| compound | case | functional | remark | harmonic vibrational frequency [1/cm] |
|---|---|---|---|---|
| α-cristobalite SiO2(101) with 4.9 single silanols per nm² | band of the Hf-Cl stretch of Cl bonded to Hf (one mode per cell) at the reacting site after the step Zn-O-H* + HfCl4 → Zn-O-HfCl3* + HCl (earlier: ZnMe2 binds at O-H and loses Me as CH4, then H2O replaces the grafted group's Me with OH, releasing CH4), 1.6 nm² cell | r2SCAN+rVV10 | such values missed their lab check in r2SCAN+rVV10; the product may have lower forms; less sure, as it couples to atoms that were held | 342 |